Calculated properties

| Crystal | Space group | Case | Functional | Remark | Result |
|---|---|---|---|---|---|
| tetragonal Al₂Te₃ (aluminium telluride) | No. 109 | +1.2% uniaxial strain along [110] | GGA-PBEsol | - | energy difference ΔE with respect to the unstrained lattice 0.152 meV per atom; stress along the uniaxial loading direction (positive for tension) 0.128 GPa |
| Pb2Cd2SnS5 | I4mm | -0.5% biaxial strain in the (110) plane | PET-OMAD-S (machine-learned potential) | - | energy difference ΔE with respect to the unstrained lattice 0.562 meV per atom; average in-plane stress (σxx + σyy)/2 (tensile > 0) -0.758 GPa |
| hexagonal CCo₂Sc | No. 180 | +2.4% uniaxial strain along [1-100], other dimensions held | SevenNet-0 (machine-learned potential) | - | energy difference ΔE with respect to the unstrained lattice 3.678 meV per atom; stress along the uniaxial loading direction (positive for tension) 4.226 GPa |
| orthorhombic ordered Mg₀.₇₅Zn₀.₂₅O | No. 47 | +2% biaxial strain in the (100) plane, other dimensions held | rigid-ion Morse (force field) | - | energy difference ΔE with respect to the unstrained lattice 9.202 meV per atom; average in-plane stress (σxx + σyy)/2 (tensile > 0) 7.458 GPa |
| tetragonal AuGa₆La | No. 123 | +3% biaxial strain in the (001) plane, other dimensions held | PET-OMAD-S (machine-learned potential) | - | energy difference ΔE with respect to the unstrained lattice 15.25 meV per atom; average in-plane stress (σxx + σyy)/2 (tensile > 0) 3.873 GPa |
| tetragonal Mn₈Sn | No. 139 | -1% uniaxial strain along [001] | PET-OMat-S (machine-learned potential) | - | energy difference ΔE with respect to the unstrained lattice 0.437 meV per atom; stress along the uniaxial loading direction (positive for tension) -1.243 GPa |
| orthorhombic Au₅Cr | No. 65 | -3.6% uniaxial strain along [010], other dimensions held | PET-OMat-S (machine-learned potential) | - | energy difference ΔE with respect to the unstrained lattice 9.492 meV per atom; stress along the uniaxial loading direction (positive for tension) -4.263 GPa |
| cubic Co₈In₃Mn₄Zn | No. 221 | -1% biaxial strain in the (110) plane | PET-OMat-S (machine-learned potential) | - | energy difference ΔE with respect to the unstrained lattice 2.397 meV per atom; average in-plane stress (σxx + σyy)/2 (tensile > 0) -3.074 GPa |
| orthorhombic AuIn₂ | No. 62 | -2% biaxial strain in the (010) plane | PET-MAD-S 1.6 (machine-learned potential) | - | energy difference ΔE with respect to the unstrained lattice 4.153 meV per atom; average in-plane stress (σxx + σyy)/2 (tensile > 0) -1.437 GPa |
| Mg3MnO4 | Pmmm | +0.8% biaxial strain in the (010) plane | PET-OMat-S (machine-learned potential) | - | energy difference ΔE with respect to the unstrained lattice 1.090 meV per atom; average in-plane stress (σxx + σyy)/2 (tensile > 0) 2.073 GPa |
| MoSiGe | P3212 | -0.75% biaxial strain in the (11-20) plane | r²SCAN | - | energy difference ΔE with respect to the unstrained lattice 2.468 meV per atom; average in-plane stress (σxx + σyy)/2 (tensile > 0) -3.610 GPa |
| rhombohedral Hf₂MgPt₄Zn | No. 166 | +2.4% uniaxial strain along [0001] | MACE-MPA-0 (machine-learned potential) | - | energy difference ΔE with respect to the unstrained lattice 3.984 meV per atom; stress along the uniaxial loading direction (positive for tension) 2.760 GPa |
| triclinic CuV₂O₆ (copper metavanadate) | No. 2 | -0.8% biaxial strain in the (001) plane | PET-OMat-S (machine-learned potential) | - | energy difference ΔE with respect to the unstrained lattice 0.511 meV per atom; average in-plane stress (σxx + σyy)/2 (tensile > 0) -0.771 GPa |
| tetragonal LaNiRhSn₂ | No. 129 | -1.5% biaxial strain in the (001) plane | PET-OMat-S (machine-learned potential) | - | energy difference ΔE with respect to the unstrained lattice 3.103 meV per atom; average in-plane stress (σxx + σyy)/2 (tensile > 0) -1.641 GPa |
| Y2V2O7 | Fd-3m | +2.25% biaxial strain in the (111) plane, other dimensions held | SevenNet-0 (machine-learned potential) | - | energy difference ΔE with respect to the unstrained lattice 13.76 meV per atom; average in-plane stress (σxx + σyy)/2 (tensile > 0) 7.782 GPa |
| Sc4SSe5 | C2/m | +0.8% uniaxial strain along [100] | PET-OMAD-S (machine-learned potential) | - | energy difference ΔE with respect to the unstrained lattice 0.445 meV per atom; stress along the uniaxial loading direction (positive for tension) 0.779 GPa |
| tetragonal Cu₄Hg₅Mn | No. 123 | -1.2% biaxial strain in the (001) plane | MACE-MPA-0 (machine-learned potential) | - | energy difference ΔE with respect to the unstrained lattice 0.114 meV per atom; average in-plane stress (σxx + σyy)/2 (tensile > 0) -0.049 GPa |
| trigonal Mg₃S₄Se₂Zn₃ | No. 156 | +1% uniaxial strain along [1-100] | PET-MAD-S 1.6 (machine-learned potential) | - | energy difference ΔE with respect to the unstrained lattice 0.460 meV per atom; stress along the uniaxial loading direction (positive for tension) 0.681 GPa |
| orthorhombic IrMo₃PtRu | No. 38 | +1.2% uniaxial strain along [001] | GGA-PBEsol | doubtful | energy difference ΔE with respect to the unstrained lattice 2.296 meV per atom |
| 1T-titanium(IV) sulfide | - | +1.5% shear strain between [1-100] and [11-20] | r²SCAN+D3(BJ) | - | energy difference ΔE with respect to the unstrained lattice 0.845 meV per atom; tangential stress 0.943 GPa |
| tetragonal AgCdCuSiTe₄ | No. 82 | +1.6% biaxial strain in the (001) plane | r²SCAN | - | energy difference ΔE with respect to the unstrained lattice 2.411 meV per atom; average in-plane stress (σxx + σyy)/2 (tensile > 0) 0.811 GPa |
| Ruddlesden–Popper O₇Sr₃Ti₂ | - | -0.75% biaxial strain in the (100) plane | r²SCAN | - | energy difference ΔE with respect to the unstrained lattice 1.610 meV per atom; average in-plane stress (σxx + σyy)/2 (tensile > 0) -2.518 GPa |
| Ga4Al3InAs6Sb2 | Cm | +1.2% uniaxial strain along [100] | GGA-PBEsol | - | energy difference ΔE with respect to the unstrained lattice 1.007 meV per atom; stress along the uniaxial loading direction (positive for tension) 1.119 GPa |
| MoRu6Co3 | P3m1 | +3% biaxial strain in the (10-10) plane | r²SCAN | - | energy difference ΔE with respect to the unstrained lattice 24.36 meV per atom; average in-plane stress (σxx + σyy)/2 (tensile > 0) 10.48 GPa |
| YbNi2Ge2 | I4/mmm | +1.5% uniaxial strain along [001] | SevenNet-0 (machine-learned potential) | - | energy difference ΔE with respect to the unstrained lattice 0.572 meV per atom; stress along the uniaxial loading direction (positive for tension) 0.768 GPa |
| Ti2CuAl | P21/m | +2.4% uniaxial strain along [100] | EAM (force field) | doubtful: it relaxed to a cell whose proportions differ from the given one's by over 8% | energy difference ΔE with respect to the unstrained lattice 0.742 meV per atom; stress along the uniaxial loading direction (positive for tension) 0.585 GPa |
| rhombohedral Al₈CaY₃ | No. 160 | -1% biaxial strain in the (0001) plane | MACE-MPA-0 (machine-learned potential) | - | energy difference ΔE with respect to the unstrained lattice 1.951 meV per atom; average in-plane stress (σxx + σyy)/2 (tensile > 0) -1.564 GPa |
| tetragonal Cu₄HfSi₈Ti₂Zr | No. 107 | +3% shear strain between [110] and [001] | CHGNet 0.3.0 (machine-learned potential) | - | energy difference ΔE with respect to the unstrained lattice -0.820 meV per atom; tangential stress 0.296 GPa |
| monoclinic AgLa₄S₇ | No. 12 | +1.2% biaxial strain in the (010) plane | r²SCAN | - | energy difference ΔE with respect to the unstrained lattice 2.047 meV per atom; average in-plane stress (σxx + σyy)/2 (tensile > 0) 1.128 GPa |
| monoclinic AlAsGa₂In₂P₄ | No. 8 | +1.2% uniaxial strain along [100] | PET-OMat-S (machine-learned potential) | - | energy difference ΔE with respect to the unstrained lattice 1.157 meV per atom; stress along the uniaxial loading direction (positive for tension) 1.298 GPa |
| orthorhombic GaNNb₃ | No. 63 | +0.8% biaxial strain in the (001) plane | MACE-MPA-0 (machine-learned potential) | - | energy difference ΔE with respect to the unstrained lattice 1.734 meV per atom; average in-plane stress (σxx + σyy)/2 (tensile > 0) 2.331 GPa |
| 87R-SiC | R3m | +1.2% biaxial strain in the (11-20) plane | GGA-PBEsol | - | energy difference ΔE with respect to the unstrained lattice 5.015 meV per atom; average in-plane stress (σxx + σyy)/2 (tensile > 0) 6.377 GPa |